When the reaction HCOOH* → COOH* + H* on Ru(0001) precovered with 1.3 hfac per nm² (1.59 nm² cell, hfac: hexafluoroacetylacetonate) is calculated with r²SCAN+rVV10//rev-vdW-DF2 (remark: the same calculation in rev-vdW-DF2 missed its lab check on clean surfaces' barriers; an adsorbed state may be short-lived), the ETS − EIS, with the adsorbed reactant as initial state is 0.25 eV.
When the reaction (EtCp)* → cyclo[C(CHCH3)CHCHCHCH]* + H* on Ni/Si-terminated NiSi(010) (axes b < a < c) is calculated with RPBE//rev-vdW-DF2, the ETS − EIS, with the adsorbed reactant as initial state is 0.80 eV.
When the Al(N(CH3)2)3Br* → Al(N(CH3)2)3* + Br* step on Al-terminated ZrAl3(110) in the D0₂₃ (tI16) structure is calculated with RPBE//rev-vdW-DF2, the ETS − EIS, with the adsorbed reactant as initial state is 0.38 eV.
We ran RPBE//rev-vdW-DF2 on the surface reaction Ir(CH2CHCH2)3_ads → Ir(CH2CHCH2)2(CH2CHCH)_ads + H_ads on Ir(111) with 3.1 × 10¹⁴ cm⁻² of preadsorbed CH2CHCH2 (1.61 nm² cell) (remark: the barrier may be far too high, as the path may not begin at the reactant's lowest pose; the reactant is unbound in this method, so this means little) and found that its ETS − EIS, with the adsorbed reactant as initial state is 0.46 eV.
When the surface reaction CHOH* → HCO* + H* over η2-CuAl(001) (Al/Cu termination, b < c < a setting) is calculated with rev-vdW-DF2 (remark: this method missed its lab check), the ETS − EIS, with the adsorbed reactant as initial state is 0.61 eV.
We ran RPBE//rev-vdW-DF2 on the reaction Rh(CH2CHCHCH2)(Cp)* → Rh(cyclo[CCHCHCHCH])(CH2CHCHCH2)* + H* on Rh(111) precovered with 1.9 (Cp) per nm² (1.57 nm² cell) (remark: an adsorbate's ring lies on the surface, and has nearly left its metal; an adsorbed state may be short-lived; the reactant is unbound in this method, so this means little) and found that its ETS − EIS, with the adsorbed reactant as initial state is 0.64 eV.
When the reaction Mo(CH2CHCH2)Cp(CO)2* → Mo(CH2CHCH2)(CO)2* + (Cp)* on Mo(110) precovered with 1.1 (Cp) per nm² (1.75 nm² cell) is calculated with rev-vdW-DF2 (remark: this method missed its lab check on clean surfaces' barriers; it may split as it lands; the saddle has no imaginary mode on a rigid slab; a lower path may have been missed; DFT didn't follow the whole path), the ETS − EIS, with the adsorbed reactant as initial state is 1.95 eV.
We ran optB88-vdW//rev-vdW-DF2 on cyclo[CH(SiH)CHCHCHCH]* → Cp(ads) + SiH* on the Si-terminated (110) surface of Mo5Si3 (remark: the same calculation in rev-vdW-DF2 missed its lab check) and found that its ETS − EIS, with the adsorbed reactant as initial state is 0.96 eV.
We ran optB88-vdW//rev-vdW-DF2 on the reaction SiH3N(CH3)2* → SiH2N(CH3)2* + H* on Si-terminated tetragonal MoSi2(112) precovered with 8.1 Cl per nm² (1.24 nm² cell) (remark: the same calculation in rev-vdW-DF2 missed its lab check on clean surfaces' barriers; the surface itself rearranges; the layer has a lower arrangement that the search missed; the saddle has no imaginary mode on a rigid slab; may include a further rebuilding of the surface) and found that its ETS − EIS, with the adsorbed reactant as initial state is 1.45 eV.
We ran rev-vdW-DF2 on the reaction Cu(vtms)* → Cu* + vtms* on Al/Cu-terminated θ-CuAl2(101) (vtms: vinyltrimethylsilane, SiC5H12) (remark: this method missed its lab check; the saddle has no imaginary mode on a rigid slab) and found that its ETS − EIS, with the adsorbed reactant as initial state is 0.39 eV.
When cyclopentadiene dehydrogenation (CpH* → (Cp)* + H*) on Al-terminated NiAl(100) is calculated with optB88-vdW//rev-vdW-DF2 (remark: the same calculation in rev-vdW-DF2 missed its lab check), the ETS − EIS, with the adsorbed reactant as initial state is 1.18 eV and the ETS relative to the gas-phase reactant is -1.59 eV.
We ran RPBE//rev-vdW-DF2 on the elementary step Hf(NH)F2* → HfNF2* + H* at the Hf/N-terminated (100) surface of HfN (remark: the barrier may be too low, as DFT didn't follow the whole path) and found that its ETS − EIS, with the adsorbed reactant as initial state is 1.31 eV.
We ran optB88-vdW//rev-vdW-DF2 on the elementary step *HCl → *Cl + *H on the Al-terminated (10-11) surface of Ni2Al3 (remark: the same calculation in rev-vdW-DF2 missed its lab check) and found that its ETS − EIS, with the adsorbed reactant as initial state is 0.01 eV and its ETS relative to the gas-phase reactant is -0.27 eV.
When the elementary step CH2C(C)NH2* → CHC(C)NH2* + H* at the Co/Si-terminated (110) surface of CoSi2 is calculated with optB88-vdW//rev-vdW-DF2 (remark: the same calculation in rev-vdW-DF2 missed its lab check), the ETS − EIS, with the adsorbed reactant as initial state is 0.48 eV.
When the reaction Ti(cyclo[CCHCHCHCH])(CH3)2(Cp)* → Ti(CH3)2(Cp)* + cyclo[CCHCHCHCH]* on Si/Ti-terminated Ti5Si3(0001) is calculated with optB88-vdW//rev-vdW-DF2 (remark: the same calculation in rev-vdW-DF2 missed its lab check; the program warned about an electronic state; an adsorbate's ring lies on the surface, and has nearly left its metal), the ETS − EIS, with the adsorbed reactant as initial state is 1.23 eV.
We ran rev-vdW-DF2 on the surface reaction CHNC(CH3)NC_ads → CH3C(N)NC_ads + CH_ads at the Al/Ru-terminated (110) surface of RuAl (remark: this method missed its lab check) and found that its ETS − EIS, with the adsorbed reactant as initial state is 1.14 eV.